When the (104) facet of Ba3YMg4 (P4/mmm) is calculated with r²SCAN, the E_surf is 0.6 J/m^2. When GeSiS4 (I-4) is calculated with r²SCAN, the D_calc is 2.72 g/cm³, the ΔE vs. competing phases is 9 meV/atom and the cohesive energy is 3.97 eV per atom. When Ni5Cu3 (R-3m) is calculated with r²SCAN, the maximum on-site magnetic moment is 0.63 μB, the μ_0M_s is 0.36 T, the magnitude of the spin polarization at the Fermi level is 62 % and the energy change from FM to the most stable non-FM ordering is 20 meV per magnetic atom. When Sr16Y8Ta7SbO48 (I4/m) is calculated with HSE, the theoretical band gap including spin-orbit coupling is 5.43 eV. When Mn6Fe7 (R-3m) is calculated with r²SCAN, the maximum on-site magnetic moment is 3.80 μB, the μ_0M_s is 0.00 T and the magnitude of the spin polarization at the Fermi level is 0.00 %. We ran r²SCANh on AgAlSnS4 (P4322) and found that its average volume per atom is 21 Å³/atom. We ran G0W0 with spin-orbit coupling on Ca2ZnSi2O7 (P-421m) and found that its theoretical VBM–CBM gap is 7.2 eV. When Bi2Sn3O9 (P63/m) is calculated with HSE, the formation energy from the elements is -1.3 eV per atom. We ran r²SCAN on Cs2Ti5O11 (C2/m) and found that its bulk modulus B is 52 GPa. We ran r²SCAN on HfTiB4 (P6/mmm) and found that its D_calc is 8.11 g/cm³, its ΔE vs. competing phases is 12 meV/atom, its cohesive energy is 7.05 eV per atom and its electronic DOS g(EF) is 0.11 per eV per atom. We ran r²SCAN on the (021) surface of BaLaGa3O7 (Cmm2) (remark: may be polar) and found that its E_surf is 1.1 J/m^2. We ran the study of adsorption in HSE06 (starting from r²SCAN+rVV10's structures) on the (110) facet of US2O9 (P-1) and found that its DFT-HSE06 adsorption energy of atomic hydrogen is -0.24 eV.